DFT results

Within r2SCAN, an In atom (bonded to 5 O; to 6 O without the defect; 2.43 Å from the defect) at an O vacancy (charge 0; the missing O was bonded to 1 In, 1 Ga and 1 Zn; nearest metals Ga at 1.6 Å, In at 2.4 Å, Zn at 2.5 Å, Zn at 2.8 Å and In at 3.0 Å) in InGaZnO4 quenched into the amorphous state at 270 K ps⁻¹ (remark: not checked against measurements; a learned potential made the glass; it may ionize in a larger cell; with the core hole its sign may differ) is found to have an initial-state ΔBE(In 1s) vs. the In mean in the defect-free film of -0.06 eV and a change in the atom's initial-state In 1s binding energy on introducing the defect of 0.31 eV.
An In atom (bonded to 6 O; 3.92 Å from the defect) at an O vacancy holding one H (charge +1; as H on metal; the missing O was bonded to 1 In and 2 Ga; nearest metals Ga at 2.1 Å, In at 2.3 Å, Ga at 2.7 Å, Ga at 3.3 Å and In at 3.5 Å) in amorphous In-Ga oxide (In:Ga = 3:1) was studied in r2SCAN (remark: not checked against measurements; a learned potential made the glass; without the cell's charged background, about 0.2 eV higher per unit of positive charge; with the core hole its sign may differ), where its initial-state ΔBE(In 1s) vs. the In mean in the defect-free film equals 0.34 eV and its change in the atom's initial-state In 1s binding energy on introducing the defect equals 0.14 eV.
Within r2SCAN, an In atom (bonded to 6 O; 3.33 Å from the defect) at an O vacancy holding one H (charge -1; as H on metal; the missing O was bonded to 3 In; nearest metals In at 1.8 Å, In at 1.9 Å, In at 2.1 Å, Ga at 3.5 Å and In at 3.7 Å) in a-InGaZnO (In:Ga:Zn = 3:1:1) (remark: not checked against measurements; a learned potential made the glass; it may ionize in a larger cell; metals trap two of the electrons, and in HSE06 such forms are almost never as stable as charge +1; without the cell's charged background, about 0.2 eV higher per unit of positive charge; with the core hole its sign may differ) is found to have an initial-state ΔBE(In 1s) vs. the In mean in the defect-free film of 0.12 eV and a change in the atom's initial-state In 1s binding energy on introducing the defect of 0.04 eV.
Within r2SCAN, an In atom (bonded to 4 O and 1 H; to 5 O without the defect; 1.98 Å from the defect) at an O vacancy holding one H (charge -1; as H on metal; the missing O was bonded to 3 In; nearest metals In at 2.1 Å, In at 2.2 Å, In at 2.3 Å, In at 2.6 Å and In at 3.6 Å) in a-InGaZnO (In:Ga:Zn = 10:1:1) (remark: not checked against measurements; a learned potential made the glass; it may ionize in a larger cell; metals trap two of the electrons, and in HSE06 such forms are almost never as stable as charge +1; without the cell's charged background, about 0.2 eV higher per unit of positive charge; with the core hole its sign may differ) is found to have an initial-state ΔBE(In 1s) vs. the In mean in the defect-free film of 0.42 eV and a change in the atom's initial-state In 1s binding energy on introducing the defect of 0.69 eV.
An In atom (bonded to 5 O; 3.76 Å from the defect) at an O vacancy holding one H (charge -1; as H on metal; the missing O was bonded to 2 In and 2 Zn; nearest metals Zn at 1.5 Å, Zn at 2.1 Å, In at 2.5 Å, In at 2.5 Å and In at 2.9 Å) in a-InGaZnO (In:Ga:Zn = 2:1:1) was studied in r2SCAN (remark: not checked against measurements; a learned potential made the glass; it may ionize in a larger cell; metals trap two of the electrons, and in HSE06 such forms are almost never as stable as charge +1; includes a lasting rearrangement of the glass; without the cell's charged background, about 0.2 eV higher per unit of positive charge; with the core hole its sign may differ), where its initial-state ΔBE(In 1s) vs. the In mean in the defect-free film equals -0.24 eV and its change in the atom's initial-state In 1s binding energy on introducing the defect equals -0.03 eV.
Within r2SCAN, an In atom (bonded to 5 O; 3.88 Å from the defect) at an O vacancy (charge 0; the missing O was bonded to 1 In, 1 Ga and 2 Zn; nearest metals Zn at 1.6 Å, Ga at 1.8 Å, Zn at 1.8 Å, In at 2.9 Å and Zn at 3.4 Å) in a-InGaZnO (In:Ga:Zn = 2:1:2) (remark: not checked against measurements; a learned potential made the glass; with the core hole its sign may differ) is found to have an initial-state ΔBE(In 1s) vs. the In mean in the defect-free film of 0.00 eV and a change in the atom's initial-state In 1s binding energy on introducing the defect of -0.20 eV.
An In atom (bonded to 5 O; 3.25 Å from the defect) at interstitial H (charge -1; as a hydroxyl; nearest metals Ga at 2.3 Å, In at 2.7 Å, Ga at 2.9 Å, In at 2.9 Å and Ga at 2.9 Å) in amorphous In-Ga-Zn oxide (In:Ga:Zn = 2:2:1) was studied in r2SCAN (remark: not checked against measurements; a learned potential made the glass; metals trap two of the electrons, and in HSE06 such forms are almost never as stable as charge +1; without the cell's charged background, about 0.2 eV higher per unit of positive charge; with the core hole its sign may differ), where its initial-state ΔBE(In 1s) vs. the In mean in the defect-free film equals 0.12 eV and its change in the atom's initial-state In 1s binding energy on introducing the defect equals -0.04 eV.
An In atom (bonded to 5 O; 3.22 Å from the defect) at interstitial H (charge -1; as a hydroxyl; nearest metals In at 2.6 Å, In at 2.7 Å, In at 3.0 Å, Zn at 3.0 Å and In at 3.2 Å) in a-InGaZnO (In:Ga:Zn = 4:2:3) was studied in r2SCAN (remark: not checked against measurements; a learned potential made the glass; metals trap two of the electrons, and in HSE06 such forms are almost never as stable as charge +1; without the cell's charged background, about 0.2 eV higher per unit of positive charge; with the core hole its sign may differ), where its initial-state ΔBE(In 1s) vs. the In mean in the defect-free film equals 0.23 eV and its change in the atom's initial-state In 1s binding energy on introducing the defect equals 0.23 eV.
Within r2SCAN, an In atom (bonded to 6 O; 3.88 Å from the defect) at interstitial H (charge +1; as a hydroxyl; nearest metals In at 2.5 Å, In at 2.6 Å, In at 2.9 Å, In at 3.1 Å and In at 3.3 Å) in In2O3 in the amorphous state (remark: not checked against measurements; a learned potential made the glass; the structure isn't a minimum in HSE06; without the cell's charged background, about 0.2 eV higher per unit of positive charge; with the core hole its sign may differ) is found to have an initial-state ΔBE(In 1s) vs. the In mean in the defect-free film of 0.09 eV and a change in the atom's initial-state In 1s binding energy on introducing the defect of 0.07 eV.
Within r2SCAN, an In atom (bonded to 5 O; 2.76 Å from the defect) at an O vacancy holding one H (charge -1; as H on metal; the missing O was bonded to 3 In and 1 Zn; nearest metals Zn at 1.7 Å, In at 2.1 Å, In at 2.4 Å, In at 2.5 Å and In at 3.5 Å) in a-InGaZnO (In:Ga:Zn = 3:1:2) (remark: not checked against measurements; a learned potential made the glass; it may ionize in a larger cell; metals trap two of the electrons, and in HSE06 such forms are almost never as stable as charge +1; without the cell's charged background, about 0.2 eV higher per unit of positive charge; with the core hole its sign may differ) is found to have an initial-state ΔBE(In 1s) vs. the In mean in the defect-free film of 0.62 eV and a change in the atom's initial-state In 1s binding energy on introducing the defect of 0.09 eV.
An In atom (bonded to 5 O; 3.24 Å from the defect) at an O vacancy (charge +2; the missing O was bonded to 2 In and 1 Zn; nearest metals In at 1.9 Å, Zn at 2.0 Å, In at 2.2 Å, In at 3.0 Å and In at 3.2 Å) in non-crystalline In-Zn oxide of metal composition In:Zn = 5:1 was studied in r2SCAN (remark: not checked against measurements; a learned potential made the glass; the structure isn't a minimum in HSE06; without the cell's charged background, about 0.2 eV higher per unit of positive charge; with the core hole its sign may differ), where its initial-state ΔBE(In 1s) vs. the In mean in the defect-free film equals 0.02 eV and its change in the atom's initial-state In 1s binding energy on introducing the defect equals -0.04 eV.
An In atom (bonded to 5 O; 3.52 Å from the defect) at interstitial H (charge -1; as a hydroxyl; nearest metals In at 2.3 Å, Zn at 2.4 Å, In at 2.6 Å, In at 2.7 Å and In at 3.4 Å) in a-InGaZnO (In:Ga:Zn = 4:1:1) was studied in r2SCAN (remark: not checked against measurements; a learned potential made the glass; it may ionize in a larger cell; metals trap two of the electrons, and in HSE06 such forms are almost never as stable as charge +1; includes a lasting rearrangement of the glass; without the cell's charged background, about 0.2 eV higher per unit of positive charge; with the core hole its sign may differ), where its initial-state ΔBE(In 1s) vs. the In mean in the defect-free film equals -0.02 eV and its change in the atom's initial-state In 1s binding energy on introducing the defect equals -0.10 eV.
An In atom (bonded to 5 O and 1 H; to 6 O without the defect; 2.33 Å from the defect) at an O vacancy holding two H (charge +2; as one H on metal and a hydroxyl; the missing O was bonded to 4 In; nearest metals In at 1.9 Å, In at 2.2 Å, In at 2.3 Å, In at 2.3 Å and Zn at 3.5 Å) in amorphous In-Zn oxide (In:Zn = 1:1) was studied in r2SCAN (remark: not checked against measurements; a learned potential made the glass; without the cell's charged background, about 0.2 eV higher per unit of positive charge; with the core hole its sign may differ), where its initial-state ΔBE(In 1s) vs. the In mean in the defect-free film equals 0.46 eV and its change in the atom's initial-state In 1s binding energy on introducing the defect equals 0.26 eV.
Within r2SCAN, an In atom (bonded to 6 O; 3.89 Å from the defect) at an O vacancy (charge +2; the missing O was bonded to 1 Ga and 2 Zn; nearest metals Zn at 2.4 Å, Zn at 2.5 Å, Ga at 2.7 Å, In at 2.9 Å and Ga at 3.4 Å) in a-InGaZnO (In:Ga:Zn = 5:1:3) (remark: not checked against measurements; a learned potential made the glass; without the cell's charged background, about 0.2 eV higher per unit of positive charge; with the core hole its sign may differ) is found to have an initial-state ΔBE(In 1s) vs. the In mean in the defect-free film of -0.30 eV and a change in the atom's initial-state In 1s binding energy on introducing the defect of 0.05 eV.